Computed values

DFT (r2SCAN) predicts that Au2 O16 S4 Sr1 (Fddd) has a density-of-states mass of conduction electrons of 12 m0, an effective density of states in the conduction band at 300 K of 9.8e+20 per cm³, an energy offset of the second conduction band from the first of 0.00 eV, a hole effective mass of 5.9 m0, a valence band DOS mass of 5.7 m0 and an effective density of states for holes at T = 300 K of 3.4e+20 per cm³.
DFT (r2SCAN) predicts that Ba2 F1 N1 (R3m) has an effective mass of electrons of 0.73 m0.
DFT (r2SCAN) predicts that Er1 La1 S3 (Pnma) has an avg. Bader vol. (La) of 20.6 Å3, an avg. Bader vol. (Er) of 14.8 Å3 and an avg. Bader vol. (S) of 27.6 Å3.
DFT (r2SCAN) gives Mg6AgZn2 (P-3m1) an absorption cross section per unit volume of a small sphere in water from 400 to 700 nm of 6.3 μm²/μm³ and an absorption cross section per unit volume of a small sphere in water from 700 to 1350 nm of 1.5 μm²/μm³.
DFT (r2SCAN) predicts that ScAu2Zn2Ga2 (R-3m) has a λ at the reflectance dip of 410 nm and a reflectance R(λ_dip) of 46 %.
DFT (r2SCAN) gives Co1 Nb1 Ti1 (Cmcm) a C44 of 94.7 GPa, a C55 of 86.5 GPa and a C66 of 94.6 GPa.
r2SCAN+rVV10 predicts that Pd1 S2 Se4 V2 (C2/m) has a C11 of 48.1 GPa, a C12 of 11.9 GPa, a C13 of 24.3 GPa, a C22 of 139 GPa, a C23 of 32.6 GPa and a C33 of 149 GPa.
hybrid DFT (HSE06) gives C16H13Br2NO (P2_1/m) a computed direct gap Eg^dir of 2.93 eV and a bandgap calculated with spin–orbit coupling (SOC) of 2.93 eV.
r2SCAN+rVV10 shifted to the HSE06 gap gives I3 K7 O2 (Cmmm) an index of refraction for a-polarized light (589 nm) of 1.78, a b-axis refractive index at 589 nm of 1.81 and a n (E ∥ c, λ = 589 nm) of 1.79.
hybrid DFT (HSE06) gives Al1 La3 S7 V1 (P6_3) a computed direct gap Eg^dir of 2.58 eV.
DFT (r2SCAN) gives In2Ta2NbS6 (R32) an unscreened Drude plasma energy of 2.11 eV, a smallest eigenvalue of the unscreened plasma frequency tensor of 0.48 eV, a lowest plasmon energy of 19.46 eV, a percentage of solar radiation absorbed by an opaque slab of 66 %, a VLT (10 nm film) of 48 % and an energy width ΔE of the hyperbolic window of 0.30 eV.
DFT (r2SCAN) predicts that Ta2Mn3Co (R-3m) has a bulk modulus K of 186 GPa.
DFT (r2SCAN) predicts that Ag2 O7 W2 (P-1) has a me* (17° from [001]) of 0.40 m0, a me* at 17° from the (100) plane normal of 4.1 m0 and an effective mass of electrons (12° from the normal to the a–c plane) of 21 m0.
DFT (r2SCAN) gives LaMg5Ru2 (P42/ncm) a n(La 5d) per atom summed over filled states of 2.7, an occupied La 5d band centre relative to EF of -2.35 eV, a n(La 4f) per atom summed over filled states of 0.4, an occupied La 4f band centre relative to EF of -1.34 eV, a n(Ru 4d) per atom summed over filled states of 7.9 and an occupied Ru 4d band centre relative to EF of -1.92 eV.
r2SCAN+rVV10 gives KTlS (P21/m) a closest Tl–S contact distance of 2.78 Å and a closest K–S contact distance of 3.13 Å.
DFT (r2SCAN) predicts that Ca5 O1 Sn3 (I4/mcm) has a saturation magnetisation μ_0M_s of 0.019 T and a DOS spin polarization at EF of 28 %.
DFT (r2SCAN) predicts that Li4Ir2GaSi (P-4m2) has a ⟨q_Bader⟩(Li) of 0.84 e, a ⟨q_Bader⟩(Ir) of -1.95 e, a ⟨q_Bader⟩(Ga) of 0.05 e and a ⟨q_Bader⟩(Si) of 0.48 e.
r2SCAN+rVV10 shifted to the HSE06 gap gives C14H24Ag2F4O4S4 (P-1) a n∞ of 1.70, a high-frequency dielectric constant of 2.91, a n at 589 nm of 1.73, a birefringence in the long-wavelength limit of 0.055, a birefringence at 589 nm of 0.057 and a V-number of 41.
DFT (r2SCAN) gives Mn1 Pt1 Rh6 (P4/mmm) a modulus of rigidity (G) of 130 GPa, a Young's modulus E of 333 GPa, a Poisson's ratio ν of 0.28, a volumetric mass density of 12.9 g/cm3, a bulk modulus of 248 GPa and a universal elastic anisotropy index of 0.47.
r2SCAN+U+rVV10 predicts that Cr1 H18 I7 N6 (C2/m) has a width of the fully spin-polarized energy window below the VBM of 0.00 eV and an E_CBM(opposite spin) − E_CBM of 0.01 eV.
r2SCAN+rVV10 gives I1 Sb5 Sr8 (I-4) a bulk modulus K of 34 GPa.
hybrid DFT (HSE06) gives V7Sb3O24 (P1) a largest absolute integrated magnetization in any V atomic sphere of 1.43 μ_B.
DFT (r2SCAN) gives Ca4 N8 Ta1 Zr3 (R-3m) a ⟨q_Bader⟩(Ca) of 1.40 e, a ⟨q_Bader⟩(Zr) of 2.27 e, a ⟨q_Bader⟩(Ta) of 2.46 e and a ⟨q_Bader⟩(N) of -1.86 e.
DFT (r2SCAN) gives the 119Sn Mössbauer spectrum of Cu2Cr3SnS8 (R-3m) an isomer shift at Sn nuclei (CaSnO3 or SnO2 standard) of 1.35 mm/s, an electric quadrupole splitting at the tin nucleus of 0.06 mm/s, a Vzz at the Sn nucleus of -0.76 ×10²¹ V/m² and a tin electric field gradient (EFG) asymmetry parameter of 0.00.
DFT (r2SCAN) gives BaCa4Si3 (P4/mmm) an ε2^inter(0.5 eV) of 7.9, an ε2^inter(0.75 eV) of 8.9, an ε2^inter(1 eV) of 7.2, an ε2^inter(1.25 eV) of 5.2, an ε2^inter(1.5 eV) of 6.0 and an ε2^inter(2 eV) of 8.2.
DFT (r2SCAN) gives Ba2Ca3 (Cmce) a n(Ba 5p) per atom summed over filled states of 6.0 and an occupied Ba 5p band centre relative to EF of -14.74 eV.
r2SCAN+U gives Bi1 Mn1 O5 V1 (P-1) a magnitude of the spin contribution to the manganese magnetic moment in the presence of SOC of 4.01 μ_B.
r2SCAN+rVV10 gives K2TlGaI4 (P2/m) a formation energy from the elements of -1.07 eV atom⁻¹.
DFT (r2SCAN) predicts that Fe6 Hf1 Zn6 (Immm) has a Fe–Fe nearest-neighbor distance of 2.42 Å, a closest Fe–Zn contact distance of 2.48 Å, a Zn–Zn nearest-neighbor distance of 2.57 Å and a closest Hf–Zn contact distance of 2.90 Å.
DFT (r2SCAN) gives the 121Sb nuclear gamma resonance (NGR) spectrum of Cr1 Sb1 Se1 (P2_1/c) a Sb isomer shift relative to InSb of -0.96 mm/s, a nuclear quadrupole coupling constant of antimony of -23.63 mm/s, a Vzz at the Sb nucleus of 53.9 ×10²¹ V/m² and an antimony electric field gradient (EFG) asymmetry parameter of 0.15.
DFT (r2SCAN) predicts that Ir1 Nb4 Ru4 (I4/mmm) has an ε2^inter(3 eV) of 29 and an ε2^inter(5 eV) of 13.
DFT (r2SCAN) gives Ge4 Ir3 (C2/m) a L* of 73, a CIELAB a* of -2, a color parameter b* of 0.00 and a CIELAB chroma C* of 2.